Calculated properties

Task: estimate the r2SCAN meta-GGA result for Cd4TeS3 (P-43m) (+2.4% uniaxial strain along [111]) (remark: without LO-TO splitting).
Answer: top optical phonon 264 cm⁻¹

Task: estimate the MACE-MPA-0 (machine-learned potential) result for ScSnSe₂I (I-4m2, no. 119).
Answer: elastic constant C44 9.79 GPa

Task: estimate the LAK result for Sc₂InGa₂N₅ (R-3m, no. 166).
Answer: mean electron mass 0.51 electron masses

Q: What does DFT (PBE) give for MgCd₃Zn₂O₆ (P3m1, no. 156)?
A: The elastic constant C33 is 168.2 GPa and the elastic constant C44 is 20.65 GPa.

Task: estimate the r2SCAN meta-GGA result for TaCoNiSi₂ (I-4m2, no. 119).
Answer: density of states within about 0.2 eV of the Fermi level 0.585 states/eV per atom

Q: What does DFT (PBEsol) give for AuIn₂Sn₂Sb (R3m, no. 160)?
A: The energy of formation is -0.1 eV per atom.

Task: estimate the r2SCAN meta-GGA result for CsCl-type CoSi (Pm-3m, no. 221).
Answer: volume 11 Å³ per atom

Q: What does DFT (PBE) give for Sc₂Pd₃Al₃ (P-4m2, no. 115) (+0.75% biaxial strain in the (001) plane)?
A: The theoretical band gap is 0.0 eV.